DFT results

formula, system, functional, remark, adsorption energy of the unreacted molecule (negative = exothermic) [eV], reaction energy from the separated reactants to the product [eV]
"F-terminated Si(100)-(2×1), one F per dimer atom", "etch step (*Si)2(*SiF)GeF + HF(g) → (*Si)(*SiF)GeF2 + *SiH (HF breaking the Ge-Si back bond; Ge in place of the reacting Si atom), 1.18 nm² surface cell", ωB97M-V//r2SCAN+rVV10, not checked against measurements, -0.56, 0.04